Calculated properties

[DFT (r2SCAN)] Cr2PdBaO8 (space group No. 147): in-plane (ab) electron effective mass = 4.2 m_e
[r2SCAN+U] NiCsO2 (space group No. 12): electron mass 12° off the ab-plane normal = 4.4 m_e, electron effective mass along b = 18 m_e, electron effective mass in a direction tilted 12 degrees from the a axis = 23 m_e
[DFT (r2SCAN)] Pu2BaRb3O9 (space group No. 8): electron effective mass along b = 3.6 m_e, electron eff. mass (5° off the (100) normal) = 21 m_e
[DFT (r2SCAN)] Mg2BaSi2O7 (space group No. 15): electron effective mass in a direction tilted 3 degrees from the a axis = 0.43 m_e, electron effective mass along b = 0.44 m_e, electron mass 3° off the ab-plane normal = 0.45 m_e
[DFT (r2SCAN)] Ca3H5Br (space group Cmcm): electron effective mass along b = 0.63 m_e, me* along c = 0.87 m_e, electron m* (∥ a) = 0.87 m_e
[r2SCAN+rVV10] PaCl5 (space group C2/c): me* along c = 11 m_e
[DFT (r2SCAN)] KAc2AlO5 (space group I4/mcm): in-plane (ab) electron effective mass = 0.48 m_e, me* along c = 0.51 m_e
[DFT (r2SCAN)] Li7AmO6 (space group R3): in-plane (ab) electron effective mass = 3.6 m_e, me* along c = 1.5 m_e